Calculated properties

RPBE-D3//r2SCAN+rVV10 predicts that SiH2I2 adsorbed on the α-cristobalite SiO2 (101) surface with 2.4 OSiMe3 nm⁻² and 2.4 OH nm⁻² (adsorbed as the whole molecule, 0.61 per square nanometre) (remark: not checked against measurements; one of several forms of this termination) has an electronic adsorption energy ΔE_ads, exothermic negative of -0.44 eV.
RPA@PBEsol//r2SCAN+rVV10 predicts that SiH3(NMe2) adsorbed on Si(100)-(2×1), with one Cl on each dimer atom (adsorbed as the whole molecule, 0.85 per square nanometre) (remark: not checked against measurements) has an electronic adsorption energy ΔE_ads, exothermic negative of -0.23 eV.
RPBE gives CH2 on clean Ru(0001) (adsorbed as the whole molecule, 0.99 per square nanometre) (remark: the same calculation in r2SCAN+rVV10 missed its lab check) an electronic adsorption energy ΔE_ads, exothermic negative of -4.09 eV.
rev-vdW-DF2//r2SCAN+rVV10 predicts that BF3 on hydroxylated α-Al2O3(0001) with 15.3 bridging OH per nm² (adsorbed as the whole molecule, 0.73 per square nanometre) (remark: not checked against measurements) has an electronic adsorption energy ΔE_ads, exothermic negative of -1.41 eV.
ωB97M-V//r2SCAN+rVV10 predicts that SiH2(NEt2)2 adsorbed on hydroxylated monoclinic HfO2(-111), with 2.3 terminal OH, 2.3 bridging OH and 2.3 H2O per nm² (adsorbed as the whole molecule, 0.57 per square nanometre) (remark: not checked against measurements) has an electronic adsorption energy ΔE_ads, exothermic negative of -1.13 eV.